compound & symmetry & system & functional & remark & surface energy [J m⁻²] & experimental value \\
\hline
vacancy-ordered double perovskite Cs$_{2}$PtBr$_{6}$ & Fm$\bar{3}$m & (110) surface plane, 11.3 Å film & SevenNet-0 (machine-learned potential) & - & 0.08 & - \\
alpha-Zr & - & (0001) surface plane, 10.3 Å film & PBEsol & - & 1.78 & Zr (α (hcp), P63/mmc): mean surface energy = 1.9 J/m² \\
hexagonal LiIO$_{3}$ & P6$_{3}$ & (10$\bar{1}$0) surface plane, 9.4 Å film & PBEsol & - & 0.49 & - \\
KLaHf2O6 & I-42m & (100) surface, 5.7 Å film & PBEsol & - & 1.05 & - \\
orthorhombic NiGe & - & (010) surface plane, 3.5 Å film & LDA & doubtful: it includes the strain energy of another functional's geometry & 1.60 & - \\
orthorhombic Hf$_{4}$CN & Cmmm & (100) surface plane, 7.6 Å film & PBE & - & 2.38 & - \\
Hf2Si & I4/mcm & (101) surface, 6.0 Å film & PET-OMAD-S (machine-learned potential) & - & 2.16 & - \\
Sn2Si3C2Ge3 & R3m & (11-20) surface, 7.5 Å film & PET-MAD-S 1.6 (machine-learned potential) & - & 0.67 & - \\